HISS gives an O vacancy near the interface of SiO2 on Si3N4 (0.2 Å into the amorphous SiO2 from interface 2, at a site bonded to 2 Si) (remark: one site in one model; the defect moves or rebonds away from this site; the same calculation in HSE06 missed its lab check) a thermodynamic transition level ε(+2/0) relative to the valence band maximum of amorphous Si3N4 of 0.63 eV.